Relaxed structures from a DFT study of the aqueous cleavage of the Ti-O bond of Ti(OH)F2-OTi(OH)3 (a cluster model of TiO2) by HF2⁻; 3 further explicit waters

They can include metastable forms and fragments. Learned potentials proposed many of the starting structures.

The reactants' complex (4 F, 11 H, 8 O and 2 Ti atoms, charge -1, singlet), relaxed in B3LYP-D4 in a continuum of water:
25
pbc="F F F"
O 1.88 0.237 1.158
Ti 1.771 -0.173 -0.606
O 1.824 1.41 -1.548
O 3.136 -1.268 -1.095
O 0.218 -1.021 -0.957
Ti -1.572 -1.316 -0.854
O -2.219 -1.641 0.78
F -1.473 -3.069 -1.439
F -2.734 -0.922 -2.225
F -1.17 -0.914 3.043
F 1.058 -1.503 3.025
O -0.651 2.293 -2.332
O -0.641 1.461 1.835
O -1.827 0.77 -0.462
H 1.662 -0.43 1.857
H 2.582 1.686 -2.089
H 3.987 -1.331 -0.633
H -1.826 -1.367 1.658
H 0.023 -1.253 3.053
H -0.835 1.97 -3.227
H 0.277 2.013 -2.142
H 0.289 1.258 1.606
H -0.908 0.684 2.377
H -1.402 1.07 0.392
H -1.451 1.355 -1.176

The products' complex (4 F, 11 H, 8 O and 2 Ti atoms, charge -1, singlet), relaxed in B3LYP-D4 in a continuum of water:
25
pbc="F F F"
O -2.608 -2.64 -2.376
Ti -1.361 -1.785 -1.348
O -1.071 -2.747 0.165
O 0.204 -1.659 -2.282
O -1.874 -0.112 -0.849
Ti 2.236 -0.486 0.903
O 1.845 0.038 -0.745
F 1.161 -1.89 1.494
F 3.517 -1.743 0.476
F 3.528 0.568 1.661
F 0.967 0.636 1.807
O -1.748 0.394 1.777
O 0.089 1.796 -1.38
O 0.325 3.172 1.006
H -3.392 -2.216 -2.761
H -0.281 -2.526 0.707
H 0.919 -1.149 -1.837
H 1.186 0.787 -0.997
H -2.089 1.265 2.033
H -0.773 0.47 1.861
H -1.913 0.109 0.126
H -0.694 1.209 -1.262
H 0.088 2.395 -0.596
H 0.653 2.342 1.411
H 1.087 3.771 1.008

An intermediate (4 F, 11 H, 8 O and 2 Ti atoms, charge -1, singlet), relaxed in B3LYP-D4 in a continuum of water:
25
pbc="F F F"
O -1.107 1.708 3.728
Ti -0.782 0.47 2.426
O 0.466 -0.662 3.055
O -2.305 -0.494 1.994
O -0.216 1.182 0.87
Ti 0.602 1.509 -0.73
O 1.955 -0.05 -0.243
F 1.514 1.369 -2.399
F -0.568 2.745 -1.388
F 1.806 2.737 -0.106
F 1.349 -2.056 1.105
O -0.642 -0.005 -1.533
O 0.4 -0.513 -3.996
O -1.053 -2.107 0.007
H -1.527 2.571 3.577
H 0.876 -1.275 2.365
H -2.832 -0.959 2.664
H 2.501 -0.352 -0.985
H 1.707 -0.878 0.307
H -0.404 -0.31 -2.444
H -0.163 -2.18 0.44
H -0.114 -0.158 -4.739
H 0.967 0.229 -3.7
H -1.622 -1.697 0.693
H -0.808 -0.824 -0.969

An intermediate (4 F, 11 H, 8 O and 2 Ti atoms, charge -1, singlet), relaxed in B3LYP-D4 in a continuum of water:
25
pbc="F F F"
O 0.205 1.056 2.412
Ti 1.019 -0.188 1.289
O -0.102 -1.614 1.784
O 1.867 -1.768 -0.125
O 0.655 0.637 -0.258
Ti 0.252 0.865 -2.056
O -1.242 -0.666 -1.746
F -1.073 2.133 -1.631
F -0.408 0.733 -3.807
F 1.464 -0.553 -2.464
F 1.487 2.154 -2.448
O -2.47 -0.742 0.581
O 2.734 -0.103 1.976
O -2.036 1.981 1.011
H 0.153 0.919 3.371
H 0.122 -2.48 1.407
H 2.772 -2.084 0.015
H -1.742 -0.703 -0.87
H -1.244 1.765 1.553
H -1.725 -1.125 1.101
H -2.445 0.22 0.8
H 1.834 -1.412 -1.045
H 3.511 -0.424 1.493
H -1.687 2.122 0.109
H -1.902 -0.726 -2.453

An intermediate (4 F, 11 H, 8 O and 2 Ti atoms, charge -1, singlet), relaxed in B3LYP-D4 in a continuum of water:
25
pbc="F F F"
O -3.094 1.587 0.428
Ti -1.594 0.583 0.005
O -0.978 1.855 -1.548
O -1.599 -0.301 1.934
O 0.336 0.79 0.506
Ti 2.194 0.539 -0.384
O 1.595 1.717 -1.79
F 2.521 -0.645 1.079
F 2.767 1.987 0.626
F 3.888 0.264 -1.055
F 1.473 -0.876 -1.384
O -0.246 -2.872 -0.631
O -2.007 -0.751 -0.89
O 0.325 -2.087 1.965
H -3.982 1.311 0.153
H -1.432 1.785 -2.403
H -2.436 -0.696 2.224
H 0.025 1.83 -1.728
H -0.882 -1.011 2.028
H 0.502 -2.339 -0.968
H 1.925 2.628 -1.744
H 0.112 -2.505 1.094
H 0.45 1.008 1.444
H -0.995 -2.239 -0.731
H 1.132 -1.564 1.768

An intermediate (4 F, 11 H, 8 O and 2 Ti atoms, charge -1, singlet), relaxed in B3LYP-D4 in a continuum of water:
25
pbc="F F F"
O 0.586 1.56 -1.788
Ti 0.962 -0.636 -1.476
O 0.668 -0.776 -3.288
O 0.91 -2.439 -0.983
O 0.746 -0.075 0.374
Ti -0.109 0.816 1.605
O -1.303 -0.628 -1.383
F -1.884 0.525 0.942
F 1.263 1.464 2.676
F -0.412 -0.594 2.826
F -0.13 2.469 0.634
O -0.096 -3.068 1.546
O 2.78 -0.336 -1.558
O -1.444 2.107 3.223
H 0.288 2.013 -0.963
H -0.124 -0.583 -3.811
H 0.723 -3.105 -1.663
H -1.743 -0.171 -2.117
H -2.304 2.362 2.853
H -0.072 1.775 -2.468
H -0.206 -2.209 1.999
H 0.254 -2.837 0.656
H 3.318 -0.368 -0.752
H -1.023 2.944 3.474
H -1.648 -0.209 -0.559

An intermediate (4 F, 11 H, 8 O and 2 Ti atoms, charge -1, singlet), relaxed in B3LYP-D4 in a continuum of water:
25
pbc="F F F"
O 0.775 1.514 -1.891
Ti 0.985 -0.722 -1.549
O 0.749 -0.828 -3.386
O 0.795 -2.466 -1.051
O 0.758 -0.066 0.285
Ti -0.1 0.848 1.483
O -1.285 -0.537 -1.537
F -1.873 0.591 0.798
F 1.258 1.475 2.588
F -0.451 -0.568 2.704
F -0.065 2.491 0.496
O 0.015 -2.994 1.532
O 2.835 -0.543 -1.575
O -1.445 2.161 3.076
H 0.442 1.987 -1.093
H 0.129 -0.317 -3.926
H 0.196 1.776 -2.624
H -1.644 -0.018 -2.272
H -2.288 2.442 2.685
H -0.822 -3.482 1.55
H -0.183 -2.138 1.974
H 0.523 -2.685 -0.122
H 3.339 -0.793 -0.784
H -1.013 2.984 3.353
H -1.629 -0.114 -0.714

An intermediate (4 F, 11 H, 8 O and 2 Ti atoms, charge -1, singlet), relaxed in B3LYP-D4 in a continuum of water:
25
pbc="F F F"
O -0.083 3.306 0.403
Ti -0.732 1.532 0.491
O -1.367 1.475 -1.524
O 0.517 1.117 2.177
O -0.692 -0.54 0.315
Ti -0.248 -2.047 -0.965
O -0.872 -0.905 -2.377
F 0.466 -2.979 0.555
F -1.93 -2.741 -0.604
F 1.512 -1.338 -1.187
F 0.153 -3.447 -2.106
O 1.672 -1.269 2.286
O -2.187 1.703 1.249
O 1.463 1.246 -0.687
H -0.64 4.003 0.78
H -2.303 1.686 -1.669
H 0.948 0.21 2.218
H -1.208 0.551 -1.929
H 1.218 1.768 2.335
H 1.229 -1.918 1.692
H -0.373 -0.886 -3.209
H 1.571 0.3 -0.937
H -1.219 -0.898 1.047
H 1.642 -1.665 3.17
H 1.464 1.735 -1.523

An intermediate (4 F, 11 H, 8 O and 2 Ti atoms, charge -1, singlet), relaxed in B3LYP-D4 in a continuum of water:
25
pbc="F F F"
O -1.82 -0.006 -0.33
Ti -0.79 0.282 -1.84
O 0.015 1.904 -2.051
O 0.083 -1.227 -2.5
O 0.951 0.046 -0.249
Ti 1.202 1.517 1.675
O 1.36 2.655 3.069
F 1.117 2.772 0.268
F -0.675 1.434 1.653
F 2.99 1.263 1.301
F 1.191 -0.115 2.593
O 0.808 -2.292 0.939
O -2.08 0.436 -3.133
O -1.892 -2.595 0.565
H -1.518 0.475 0.473
H 0.474 2.31 -1.282
H -0.254 -1.624 -3.318
H -2.101 -3.185 -0.174
H -0.155 -2.506 0.858
H 1.791 0.095 -0.735
H -2.767 -0.231 -3.289
H 0.898 -1.828 1.792
H 0.916 -0.894 0.121
H -1.951 -1.681 0.19
H 2.207 2.994 3.403

An intermediate (4 F, 11 H, 8 O and 2 Ti atoms, charge -1, singlet), relaxed in B3LYP-D4 in a continuum of water:
25
pbc="F F F"
O 2.813 0.076 0.149
Ti 1.584 0.137 -1.336
O 2.456 0.905 -2.516
O -0.325 0.363 -2.362
O -0.08 -0.903 0.41
Ti -2.352 -0.423 0.821
O -4.098 -0.002 1.064
F -1.741 1.35 0.528
F -2.371 -0.625 -1.073
F -2.532 -2.25 0.977
F -1.744 -0.291 2.561
O 1.634 -0.535 2.42
O 1.548 -1.698 -1.801
O 0.694 1.872 -0.321
H 2.213 -0.233 1.661
H 1.901 -1.959 -2.664
H -1.121 -0.01 -1.904
H 3.64 0.572 0.08
H -0.558 1.271 -2.61
H 0.013 -1.831 0.14
H -4.441 0.904 1.136
H 1.213 2.14 0.453
H 0.451 -0.816 1.252
H 1.43 0.267 2.925
H -0.227 1.719 0.009

An intermediate (4 F, 11 H, 8 O and 2 Ti atoms, charge -1, singlet), relaxed in B3LYP-D4 in a continuum of water:
25
pbc="F F F"
O 2.885 -1.031 -1.55
Ti 2.091 0.018 -0.256
O 2.203 1.709 -1.009
O 1.498 -1.818 0.853
O 0.238 -0.22 -0.942
Ti -1.387 0.335 -1.084
O -2.111 -0.741 0.651
F -1.306 1.77 0.141
F -2.226 -1.04 -2.009
F -0.355 -1.061 2.419
F -1.258 1.437 -2.557
O -3.739 1.107 -1.063
O 3.539 0.119 0.882
O 0.957 0.972 1.46
H 2.523 -1.079 -2.448
H 1.523 1.972 -1.648
H 2.231 -2.188 1.368
H -2.477 -1.613 0.438
H 0.226 1.492 1.066
H -4.359 0.377 -1.221
H -4.001 1.474 -0.204
H 0.757 -1.645 1.511
H 3.5 0.275 1.838
H 0.474 0.266 1.972
H -1.427 -0.888 1.391

The products' complex (4 F, 11 H, 8 O and 2 Ti atoms, charge -1, singlet), relaxed in B3LYP-D4 in a continuum of water:
25
pbc="F F F"
O 0.713 -1.723 0.494
Ti 1.8 -0.275 0.274
O 2.933 -0.517 1.73
O 2.995 1.805 -0.265
O 0.677 1.042 1.081
Ti -3.119 -0.313 -0.057
O -4.146 -0.923 -1.448
F -4.194 1.158 0.256
F -3.908 -1.244 1.339
F -1.856 -1.717 -0.291
F -1.939 0.812 -1.04
O -1.801 0.36 1.598
O 2.968 -0.883 -1.057
O 0.62 0.413 -1.558
H -0.226 -1.723 0.195
H 3.802 -0.926 1.599
H 3.93 1.634 -0.463
H -3.931 -1.742 -1.922
H -1.775 -0.241 2.357
H 0.646 1.952 0.752
H -0.844 0.609 1.397
H 3.312 -0.323 -1.768
H 3.008 2.415 0.49
H 0.676 -0.202 -2.305
H -0.343 0.554 -1.387

The reactants' complex (4 F, 11 H, 8 O and 2 Ti atoms, charge -1, singlet), relaxed in B3LYP-D4 in a continuum of water:
25
pbc="F F F"
O 2.654 -1.288 -1.87
Ti 1.349 -0.234 -1.059
O 2.314 -1.046 0.855
O 1.906 1.417 -0.5
O -0.11 -0.947 -0.271
Ti -1.892 -0.819 0.195
O -1.675 -0.967 1.998
F -2.381 -2.542 -0.205
F -3.663 -0.2 0.198
F 0.783 -0.076 2.845
F 0.566 1.967 1.842
O 0.432 0.236 -2.639
O -2.092 -0.312 -1.975
O -1.525 1.351 0.32
H 3.222 -1.847 -1.318
H -2.729 0.388 -2.185
H 1.516 1.759 0.335
H -0.806 -0.729 2.393
H 0.686 0.957 2.379
H 0.713 0.985 -3.186
H 3.216 -0.727 1.012
H 1.791 -0.759 1.642
H -1.213 -0.023 -2.348
H -2.299 1.829 0.657
H -0.763 1.629 0.886
